[DFT (PBE)] ordered AlP0.5As0.5 [R3m], neutral antisite P on the Al sublattice (P_{Al}) (next to 3 As and 1 P), 28-atom cell, from the pure elements (remark: doubtful: it includes the strain energy of another functional's geometry): formation enthalpy = 2.82 eV
[r²SCAN+rVV10] PtS4Sn, two-dimensional crystal: conduction band minimum below the vacuum level = 4.96 eV
[AM05] zirconia(0 1 0) slab [Pnma], 6.8 Å film (remark: doubtful: it includes the strain energy of another functional's geometry): surface formation energy = 1.46 J m⁻²; vs measured: ZrO2 (monoclinic, P21/c): mean surface energy = 3.4 J/m² (surface enthalpy, anhydrous surface, averaged over facets, calorimetry on nanoparticles)
[GFN1-xTB (tight binding)] Ge7Si4Sn [P3m1], Bi dopant on a Si site (Bi_{Si}) (next to 1 Si and 3 Sn), 1 in 12: calculated electronic gap between occupied and empty levels = 0.000 eV
[optB86b-vdW] germanium [R-3m], neutral H interstitial (H_{i}), under +2% of biaxial strain in the (111) plane, 32-atom cell, from the pure elements (remark: doubtful: it includes the strain energy of another functional's geometry): formation enthalpy = 1.18 eV
[r2SCAN meta-GGA] spinel CdGa2O4 [Fd-3m], neutral Cd-on-Ga antisite, 28-atom cell, from the pure elements: formation enthalpy = 3.98 eV
[r²SCAN+rVV10] Bi2Pb2Te5 [Cm] (remark: doubtful: it includes the strain energy of another functional's geometry): enthalpy of formation = -0.30 eV/atom; vs measured: Bi2Pb2Te5 (P-3m1): formation enthalpy = -225 kJ/mol
[DFT (PBEsol)] AlGaNP(11-20) slab [R3m], 6.9 Å film: average nearest-neighbor distance = 1.921 Å, geometric slab thickness excluding atomic radii = 5.956 Å, minimum atomic pair distance r_min = 1.721 Å
[mBJ] MoSe2Te2W [P3m1], Ti dopant on a W site (Ti_{W}), 1 in 4 (remark: doubtful: the moment doesn't fit the electron count, so bands are partly filled on this k-mesh): net spin magnetic moment per cell = 0.994 Bohr magnetons, largest on-site spin moment = 0.206 Bohr magnetons
[PBE+D3(BJ)] CdI2-type hafnium disulfide, two-dimensional crystal, 2 layers: average nearest-neighbor distance = 2.543 Å, z_max − z_min of the atomic positions = 8.704 Å, average layer spacing d_avg = 5.790 Å
[WC] Ba2ZrTiO6 [P4mm], neutral H interstitial, 30-atom cell, from the pure elements (remark: doubtful: it includes the strain energy of another functional's geometry): formation enthalpy = 1.03 eV
[DFT (PBE)] Al3SSe2, two-dimensional crystal: average nearest-neighbor distance = 2.401 Å, z_max − z_min of the atomic positions = 5.027 Å, lattice constant a = 3.711 Å, b-axis lattice constant = 19.26 Å, average distance from Al to its 4 nearest neighbors = 2.466 Å
[DFT (PBE)] GeSiTaTi(0 1 0) slab [Cm], 3.6 Å film: D(E) averaged from about 0.2 eV below to about 0.2 eV above E_F = 1.034 states/eV per atom
[r2SCAN meta-GGA] PtSn2Zn [P-3m1]: calculated energy band gap = 0.00 eV
[PET-OMAD-S (machine-learned potential)] Se8Sn3Ti [P-3m1], neutral Cu interstitial (Cu_{i}), 36-atom cell, from the pure elements (remark: doubtful: it includes the strain energy of another functional's geometry): formation enthalpy = 0.03 eV
[PET-OMat-S (machine-learned potential)] FeB-type titanium monosilicide(0 0 1) slab [Pnma], 4.9 Å film: surface formation energy = 2.27 J m⁻²